rev-vdW-DF2 run on reaction Co(cyclo[CCHCHCHCH])* → Co* + cyclo[CCHCHCHCH]* on Co/Si-terminated CoSi(100) precovered with 15.4 Si per nm², surface cell area 1.17 nm² (remark: this method missed its lab check on clean surfaces' barriers; the surface itself rearranges; the layer rearranges into a higher form than its reference, and a lower one may exist; the barrier may be too high, as the path starts above the reactants' lowest state; the saddle has no imaginary mode on a rigid slab) finished: reverse activation barrier from the separately adsorbed products = 2.34 eV
r²SCAN+rVV10 + spin-orbit coupling run on C-for-N substitution in a suspended h-BN monolayer (remark: the conduction band edge is a weakly bound state; such values missed their lab check) finished: transition level below conduction band (+1/0) = 5.86 eV, transition level below conduction band (0/-1) = 2.65 eV
B2GP-PLYP-D3(BJ)//ωB97X-D3(BJ) run on gas-phase ion-pair formation e⁻ + SiH(NMe2)2 → SiH(NMe2)⁺ + NMe2⁻ + e⁻ (remark: not checked against measurements) finished: thermochemical threshold energy at 0 K = 9.69 eV
HSE run on SiO₂ on (110)-oriented Si (structure model 2), Si dangling bond (backed by three Si, a centre of the Pb family) near the interface, at a depth of 2.2 Å in the Si from interface 2 (remark: one site in one model) finished: net spin moment (charge state 0) = 1 μB, length of the Si atom's shortest bond, to Si (charge state 0) = 2.266 Å, intrinsic atomic orbital (IAO) charge of the Si atom (charge state 0) = -0.01 e, largest Hirshfeld spin of one atom, on Si (charge state 0) = 0.54 μB
r²SCAN + spin-orbit coupling + Boltzmann transport with a constant relaxation time run on V₃CAs (Cmcm, #63), r2SCAN cell and atomic positions, with b > c > a (remark: the same calculation in r2SCAN missed its lab check on Hall coefficients for a constant mean free path) finished: ordinary weak-field Hall coefficient at 295 K (negative if electron-like) (field along a) = -2.52 ×10⁻¹⁰ m³/C, ordinary weak-field Hall coefficient at 295 K (negative if electron-like) (field along b) = -0.504 ×10⁻¹⁰ m³/C, ordinary weak-field Hall coefficient at 295 K (negative if electron-like) (field along c) = -3.08 ×10⁻¹⁰ m³/C, ordinary weak-field Hall coefficient at 295 K (negative if electron-like) (averaged over directions) = -2.04 ×10⁻¹⁰ m³/C
PBEsol ΔSCF on r²SCAN+rVV10 geometries run on Ru(0001) surface with a 1/4 ML p(2×2) oxygen adlayer in hcp hollow sites, surface Ru atom (bonded to O and 9 Ru, and to 2 C of the adsorbate; 0.9 Å below the adsorbate-free surface's top heavy atom; one of 2 alike) beside the adsorbed product of the step Ru(EtCp)2 → Ru(EtCp)* + EtCp*, surface coverage 0.99 nm⁻² (remark: its lab check passed, but had no case like this; the product may have lower forms) finished: core-level Ru 3d5/2 binding energy (from the Fermi level, calibrated to one measured line) = 280.09 eV, core-level Ru 3d5/2 binding-energy shift (relative to the substrate's own line) = 0.10 eV
transition-state theory on rev-vdW-DF2//r²SCAN+rVV10 (no better than guessing on published processes) run on clean Ru(0001) vs. amorphous SiO₂ with 4.1 OH/nm², initial uptake of tris(dimethylamino)silane after the inhibitor aniline (100 Pa; a layer with a one-molecule gap in each cell wherever it stays), partial pressure of the precursor: 10 Pa (remark: this method missed its lab check on sticking probabilities; first steps on ideal surfaces, not a film's selectivity; one patch of a glass that a learned potential made; the slab has a lower form; this approach missed its lab check on selectivity; uptake on Ru(0001) may be too high) finished: log10 of the uptake rate on Ru(0001) over that on SiO2 (150 °C) = 2.9, log10 of the uptake rate on Ru(0001) over that on SiO2 (250 °C) = 3.8, log10 of the uptake rate on Ru(0001) over that on SiO2 (350 °C) = 4.4
HSE run on CuAu-type In₀.₅Ga₀.₅As, O(As) defect, chemically ordered alloy, most stable configuration at every charge state (remark: not checked against measurements) finished: change in formation energy at a hydrostatic volume change of -1.5% (charge +1, Fermi level at the valence band top) = -72 meV, change in formation energy at a hydrostatic volume change of +1.5% (charge +1, Fermi level at the valence band top) = 66 meV, change in formation energy at -2% biaxial strain in the (001) plane (charge +1, Fermi level at the valence band top) = 3 meV, change in formation energy at +2% biaxial strain in the (001) plane (charge +1, Fermi level at the valence band top) = 6 meV, change in formation energy at -1% strain under uniaxial stress along [100] of the tetragonal cell in the most favourable orientation (charge +1, Fermi level at the valence band top) = -4 meV, change in formation energy at +1% strain under uniaxial stress along [100] of the tetragonal cell in the most favourable orientation (charge +1, Fermi level at the valence band top) = -18 meV
r²SCAN run on c-silicon, Cᵢ–Ga(Si), total magnetic moment 1 μB for q = 0 and 0 μB for q = -1, metastable configuration at q = 0 finished: mass-weighted displacement ΔQ between the charge states (0/-1) = 0.95 amu^½ Å, largest displacement of an atom between the charge states (0/-1) = 0.11 Å
r²SCAN+rVV10 run on free-standing HfO₂ slab (parent phase: polar orthorhombic Pca21, orientation: (111), cation layers: 5), P ∥ c, 3 HCl(ads) per face, 45 Å² cell (remark: not checked against measurements; sensitive to the arrangement of H; the k-mesh can miss a band edge) finished: ionisation energy (polarization's positive face) = 6.21 eV, ionisation energy (polarization's negative face) = 7.90 eV, electron affinity (polarization's positive face) = 3.37 eV, electron affinity (polarization's negative face) = 5.06 eV, calculated band gap (counting any surface states) = 2.84 eV
r²SCAN on r²SCAN+rVV10 geometries run on free-standing SnO₂(100) thin film (rutile, P42/mnm, 6 cation layers), both in-plane lattice parameters strained by +2%, bare faces (remark: not checked against measurements) finished: surface energy (mean of both faces, relative to the equally strained crystal) = 1.47 J/m2, energy relative to the bulk rutile (P42/mnm) phase without strain = 504.1 meV per cation, energy of the equally strained crystal that it was cut from relative to the bulk rutile (P42/mnm) phase without strain = 22.4 meV per cation, magnitude of the difference between its faces' vacuum levels = 0.00 eV
GGA-PBEsol run on anatase-type TiO₂ with Si occupying 1 of the Ti sites in 16 formula units, P-4m2 structure at its equilibrium lattice parameters (remark: not checked against measurements) finished: lowest zone-center optical phonon (48-atom cell, no LO-TO splitting) = 70 cm-1, highest zone-center optical phonon (48-atom cell, no LO-TO splitting) = 819 cm-1
r²SCAN+rVV10//rev-vdW-DF2 run on BH2Br adsorbed on Mo(110) (remark: the same calculation in rev-vdW-DF2 missed its lab check; some starts fell apart, so it may be short-lived) finished: adsorption energy (negative if bound) = -3.19 eV, formation energy (against BH3(g), HBr(g) and H2(g)) = -4.04 eV
GGA-PBEsol run on AlN(10-10) fully covered with Al–NH₂ and N–H groups (one adsorbate per top-layer Al or N), band of the scissor of NH2 bonded to Al (4 modes per cell) at the reacting site after the step N-H* + HfCl4 → N-HfCl3* + HCl, cell area 0.9 nm² (remark: not checked against measurements; the product may have lower forms; rough, from few k-points) finished: infrared intensity (per cell, summed over both in-plane directions) = 74 km/mol
r²SCAN-D4/SMD//B3LYP-D4 with no outer waters run on aqueous conversion of [Ge(C2H2O3)(OH)2(H2O)] (trigonal bipyramidal, singlet, ligand bound by 1 alcohol O and 1 carboxyl O) to [Ge(C2H3O3)(OH)3(H2O)] (trigonal bipyramidal, singlet, ligand bound by 1 carboxyl O, protonated at alcohol O), balanced by liquid water; ligand, in any protonation state: glycolate (remark: not checked against measurements) finished: standard Gibbs energy change at 25 °C = 20.5 kJ/mol
optB88-vdW//rev-vdW-DF2 run on loss of one H atom from adsorbed CNH₂ to the W(110) surface, leaving CNH* and H* (remark: not checked against measurements) finished: reaction energy (each species adsorbed separately) = -0.51 eV
r²SCAN run on near-interfacial O_i defect in an a-HfO₂/a-In₃GaZn₂O₈ stack, 2.8 Å deep in the a-HfO₂ layer measured from interface 1, with bonds to 3 Hf and 1 O when charged +2, and to 3 Hf when charged -2 (remark: one site in one model; shallow levels aren't counted; includes a wider rearrangement of the stack; the defect moves or rebonds away from this site) finished: stable charge with the Fermi level at the VBM of amorphous In3GaZn2O8 = 0.00 e, stable charge with the Fermi level at the CBM of amorphous In3GaZn2O8 = -2 e
LC-ωPBE-D3(BJ)/SMD//B3LYP-D4 run on the aqueous cleavage of the Si-O bond of Si(OSiH3)2(CH3)-OSiH3 (a cluster model of a low-k organosilicate) by HO2⁻ (keeping its O-O bond), 3 further explicit waters, etchant at 1 mol/L, associative path (remark: this method missed its lab check; the change with temperature is unreliable) finished: log10 of the Eyring rate per bond in s⁻¹ (80 °C, 1 mol/L of etchant) = 1.8
LAK on r²SCAN geometries run on amorphous indium gallium zinc oxide with an atomic ratio of In:Ga:Zn = 2:1:1, O atom (neighbours Zn at 2.07 Å (which has 4 O), In at 2.10 Å (5 O), In at 2.11 Å (5 O), In at 2.40 Å (6 O); 3.09 Å from the defect) at an O vacancy (charge +1; the missing O was bonded to 3 In and 1 Zn; nearest metals In at 2.1 Å, Zn at 2.2 Å, In at 2.2 Å, In at 2.6 Å and Ga at 3.3 Å) (remark: a learned potential made the glass; it may ionize in a larger cell; this form is never the stable one in HSE06) finished: net s spin on the atom (in its PAW sphere) = 0.006 electrons, net p spin on the atom (in its PAW sphere) = 0.043 electrons
HSE run on C (Fd-3m), interstitial Zn, neutral (remark: from a small supercell, whose images affect the defect strongly) finished: distance from Zn to C (the nearest C) = 1.71 Å, stretching force constant between Zn and C (the nearest C) = 28.1 eV/Å², distance from Zn to C (the 2nd nearest C) = 1.73 Å, stretching force constant between Zn and C (the 2nd nearest C) = 31.0 eV/Å², distance from Zn to C (the 3rd to 4th nearest C) = 1.78 Å, stretching force constant between Zn and C (the 3rd to 4th nearest C) = 23.3 eV/Å²
LDA run on P42/nmc ZrO₂ in which germanium atoms grouped on neighbouring sites replace 12.5% of the host cations, Zr₂₈Ge₄O₆₄ periodic cell, no epitaxial constraint, relaxed lattice (remark: the same calculation in r2SCAN+rVV10 missed its lab check) finished: energy relative to the polar Pca21 phase = -15.0 meV per formula unit
r²SCAN run on bulk SiGe (F-43m) in which 3.7% of the germanium sites are occupied by aluminum (impurity density 8.7×10²⁰ cm⁻³), ordered-alloy model, periodic arrangement of neutral dopant atoms, cell size and shape as in the undoped r2SCAN bulk (remark: the same calculation in HSE06 missed its lab check) finished: change from spin-orbit coupling in the optical effective mass (undoped host with as many holes in rigid bands) = 8 %
r²SCAN with semicore states run on non-crystalline InGaZnO₄ formed by cooling at 270 kelvin per picosecond, O atom (bonded to 1 In, 1 Ga and 1 Zn at 1.81 to 2.14 Å), defect-free, melt-quenched sample 6 (remark: such values missed their lab check; a learned potential made the glass) finished: quadrupole coupling C_Q of ¹⁷O = -4.03 MHz
r²SCAN+rVV10 + harmonic transition-state theory on rescaled r²SCAN geometries and vibrations run on palladium (Fm-3m, #225), S hopping between interstitial positions (remark: not checked against measurements; run without spin, though r2SCAN would give the crystal moments; most of the impurity would be trapped at vacancies, so a measured diffusivity would be lower) finished: log10 of the diffusivity in m²/s (100 °C) = -21.4, log10 of the diffusivity in m²/s (400 °C) = -14.6, log10 of the diffusivity in m²/s (800 °C) = -11.4, activation energy of diffusion (Arrhenius slope at 400 °C) = 1.13 eV, log10 of the diffusion prefactor D0 in m²/s (400 °C) = -6.1
r²SCAN-D4//ωB97X-D3(BJ) run on gas-phase reaction CH3C(O)OH + cyclo[OSiH2OSiH2] → CH3C(O)OSiH2OSiH2OH, second reactant: a molecular model of a siloxane ring of two Si; surface modeled: silica (remark: not checked against measurements) finished: activation enthalpy at 298 K (from separated reactants, singlet path) = -40.8 kJ/mol
transition-state theory on HSE06-D3(BJ)//r²SCAN+rVV10 run on amorphous TiO₂ surface with an OH density of 4.1 nm⁻², reaction O-H* + RuCp2 → O-Ru(C5H5)* + CpH (RuCp2 = bis(cyclopentadienyl)ruthenium), lateral cell area 1.46 nm², under 10 Pa of gas (remark: r2SCAN+rVV10 missed its lab check on sticking probabilities; one patch of a glass that a learned potential made) finished: Arrhenius activation energy of the reaction from the adsorbed state (250 °C) = 1.78 eV, log10 of the rate constant of the reaction from the adsorbed state in s⁻¹ (250 °C) = -5.6, log10 of the reaction probability per collision (250 °C) = -11.3
spin-polarized r²SCAN+rVV10 on geometries relaxed without spin run on a shorted capacitor of wurtzite AlN (0001) between RuO2-ended SrRuO3(001) electrodes, 8 cation planes thick, cubic perovskite SrRuO3 strained to fit the film, single domain (remark: the same calculation in r2SCAN+rVV10 missed its lab check; an electrode reconstructed; an interface reacted; sensitive to spin; includes any change in the interface's bonding) finished: change in the electron barrier on polarization switching (pointing away from the electrode minus toward it) = 0.93 eV
PBE0-D3(BJ)/SMD//B3LYP-D4 with no outer waters run on the aqueous equilibrium [ScF(H2O)5]²⁺ + F⁻ ⇌ [ScF2(H2O)4]⁺ + H2O (remark: the same calculation in ωB97M-V/SMD missed its lab check; the method's mean absolute error on like measurements is 8.8 log units) finished: log10 of the binding constant at 25 °C = 21.8
HSE06-D3(BJ)//r²SCAN+rVV10 with a ωB97M-V cluster correction run on Si0.5Ge0.5(100)-(2×1), with one H on each dimer atom, etch step (*Ge)(*GeH)(*Si)Si(OH) + H2O(g) → (*GeH)(*Si)Si(OH)2 + *GeH (H2O breaking the Si-Ge back bond), at the Si that starts bonded to O at 1.66, Si at 2.36, Ge at 2.40 and Ge at 2.47 Å, whose 2.40 Å bond breaks, 1.22 nm² cell (remark: r2SCAN+rVV10 missed its lab check on barriers; one random arrangement of the alloy) finished: activation barrier (from the adsorbed state) = 1.55 eV, transition-state energy (relative to the separated reactants) = 1.08 eV, reverse barrier = 1.29 eV
DD-RSH-CAM run on alpha-GeTe (R3m), Mo on Ge's site (remark: spin-orbit coupling matters here, and is left out; a less sure level; may be too deep; less sure for a partly filled d or f shell; this method missed its lab check) finished: transition level above valence band (+1/0) = 0.38 eV, transition level below conduction band (+1/0) = 0.17 eV
ωB97M(2)//PBE0-D3(BJ) run on gas-phase reaction WO2H2 → WO2H + H (remark: not checked against measurements) finished: bond dissociation enthalpy at 298 K = 339.4 kJ/mol
HSE06 on r²SCAN+rVV10 geometries run on monoclinic P21/c ZrO₂ co-doped with Y (6.25%) and Nb (6.25%) on the cation sublattice, 0 GPa, Zr₂₈Y₂Nb₂O₆₄ quasirandom supercell, single configuration (remark: not checked against measurements) finished: highest filled level relative to the polar Pca21 phase's (aligned at the anions) = -0.02 eV, lowest empty level relative to the polar Pca21 phase's (aligned at the anions) = -0.11 eV